Simulation summary

When a neutral Ca vacancy defect (next to 3 Ca, 1 La and 12 Ni) in Ca3LaNi8 (space group R3m) (periodic cell with 36 atoms) is calculated with HISS, the density of states within about 0.4 eV of the Fermi level is 0.348 states/eV per atom.
We ran HSE06 on a W substitutional on Mo (14-fold site) in Mo5Cr4 (space group I4/mmm) (with 20% tungsten) and found that its density of states within about 0.4 eV of the Fermi level is 0.462 states/eV per atom.
We ran MGGAC on Mo3Al8 (space group C2/m) and found that its density of states within about 0.4 eV of the Fermi level is 0.156 states/eV per atom.
When Ta3Ni2 (space group I4/mmm) is calculated with MS1, the density of states within about 0.4 eV of the Fermi level is 0.774 states/eV per atom.
When a neutral Y vacancy defect (6-fold site) in Y3Al2 (space group P4/mbm) (periodic cell with 30 atoms) is calculated with PBEsol, the density of states within about 0.4 eV of the Fermi level is 1.250 states/eV per atom.
We ran MS-PBEl on V2Mn3Ru3 (space group R3m) (remark: doubtful) and found that its density of states within about 0.4 eV of the Fermi level is 0.990 states/eV per atom, its spin polarisation near the Fermi level is 13.80 % and its largest spin moment on one atom is 3.562 μB.
We ran PBEsol on a neutral Sr vacancy defect in SrPt2Cd4 (space group P4_2/mnm) (periodic cell with 28 atoms) and found that its density of states within about 0.4 eV of the Fermi level is 0.372 states/eV per atom.
When Ti2Au3 (space group I4/mmm) is calculated with r²SCAN, the density of states within about 0.4 eV of the Fermi level is 0.725 states/eV per atom, the spin polarisation near the Fermi level is 27.31 % and the largest spin moment on one atom is 0.684 μB.
When Hf8Ni6CuAu (space group Cm) is calculated with LDA, the density of states within about 0.4 eV of the Fermi level is 0.785 states/eV per atom.
We ran r2SCAN+D3(BJ) on YZrP2 (space group R-3m) and found that its density of states within about 0.4 eV of the Fermi level is 0.347 states/eV per atom.
When Ta3Sn (space group Pm-3n) is calculated with r2SCAN+SOC, the density of states within about 0.4 eV of the Fermi level is 0.935 states/eV per atom.
We ran HSE06 on Mg4Ag5Bi (space group P4/mmm) (remark: doubtful) and found that its density of states within about 0.4 eV of the Fermi level is 0.227 states/eV per atom.
When a neutral Y vacancy in YZn6Ga2 (space group P4/mmm) (36-atom cell) is calculated with optPBE-vdW (remark: doubtful), the density of states within about 0.4 eV of the Fermi level is 0.273 states/eV per atom.
We ran HSE03 on Ba4RhO (space group P2/m) and found that its density of states within about 0.4 eV of the Fermi level is 0.554 states/eV per atom.
When a neutral Ba vacancy defect in Ba2RhIr3Sn4 (space group P-4m2) (periodic cell with 30 atoms) is calculated with LDA, the density of states within about 0.4 eV of the Fermi level is 0.614 states/eV per atom.
We ran HSE06 on a neutral La vacancy defect (site 2 of 2) in La3GeSe2 (space group Immm) (periodic cell with 30 atoms) and found that its density of states within about 0.4 eV of the Fermi level is 0.213 states/eV per atom.
When Ta2Mo (space group P-3m1) is calculated with HSE06, the density of states within about 0.4 eV of the Fermi level is 0.816 states/eV per atom.
When a Zn substitutional on Ga (5-fold site) in SrPtCuGa2 (space group P4/nmm) (with 25% zinc) is calculated with rSCAN, the density of states within about 0.4 eV of the Fermi level is 0.426 states/eV per atom.
We ran r2SCAN+SOC on ZrWGe (space group Pnma) and found that its density of states within about 0.4 eV of the Fermi level is 0.377 states/eV per atom.
When Hf5IrGa2 (space group Fmmm) is calculated with r²SCAN, the density of states within about 0.4 eV of the Fermi level is 0.946 states/eV per atom.
When Y2Pd6In (space group P-3m1) is calculated with r²SCAN, the density of states within about 0.4 eV of the Fermi level is 0.359 states/eV per atom, the shear modulus (Hill average) is 21.04 GPa, the Young's modulus (Hill average) is 59.69 GPa, the elastic constant C11 is 185.5 GPa, the elastic constant C12 is 88.83 GPa and the elastic constant C13 is 102.6 GPa.
We ran PBEsol on a Ge substitutional on Ga (9-fold site) in CaCo2Ga3 (space group Cmcm) (1 out of 12) and found that its density of states within about 0.4 eV of the Fermi level is 0.656 states/eV per atom.
When ZrMoSi (space group Pnma) is calculated with vdW-DF3-opt2, the density of states within about 0.4 eV of the Fermi level is 0.479 states/eV per atom.
When Ge6SiC (space group P1) is calculated with GFN1-xTB (tight binding), the density of states within about 0.4 eV of the Fermi level is 0.091 states/eV per atom.
When a Zn substitutional on Ag (5-fold site) in La2Ag3InAl4 (space group P-4m2) (1 out of 12) is calculated with HSE06, the density of states within about 0.4 eV of the Fermi level is 0.362 states/eV per atom.
When a neutral Sb vacancy defect in CaScSb (space group P4/nmm) (periodic cell with 24 atoms) is calculated with HSE12s, the density of states within about 0.4 eV of the Fermi level is 0.568 states/eV per atom.
When an Y substitutional on Ba (next to 5 Ba and 4 Ga) in Ba4AuGa (space group P4/mmm) (1 out of 16) is calculated with vdW-DF-cx, the density of states within about 0.4 eV of the Fermi level is 0.879 states/eV per atom.
We ran r²SCAN on Ti substituting for Nb in TaNb2Mo3 (space group P4/mmm) (1 in 8) and found that its density of states within about 0.4 eV of the Fermi level is 0.800 states/eV per atom.
We ran rMS-RPBEl on Mn substituting for V in VIr3 (space group Pm-3m) (1 in 8) and found that its density of states within about 0.4 eV of the Fermi level is 0.615 states/eV per atom, its spin polarisation near the Fermi level is 15.47 %, its net spin moment of the cell is 3.58 μB and its largest spin moment on one atom is 3.365 μB.
We ran HSE06 on a neutral N vacancy in Zr3PtN (space group Cmcm) (30-atom cell) and found that its density of states within about 0.4 eV of the Fermi level is 0.438 states/eV per atom.
When Ti2TaNb3 (space group P-1) is calculated with vdW-DF-cx, the density of states within about 0.4 eV of the Fermi level is 1.471 states/eV per atom.
We ran PBEsol on a Cu substitutional on Pd (site 2 of 4) in LaY2Pd9 (space group P4/mmm) (1 out of 18) and found that its density of states within about 0.4 eV of the Fermi level is 0.358 states/eV per atom.